First-principles data

With DFT-PBE, we obtain for Li_i⁰ in Li3AsO4 [No. 31] (32-atom supercell, elemental reference states) (remark: doubtful: it includes the strain energy of another functional's geometry) an E_form of 1.09 eV.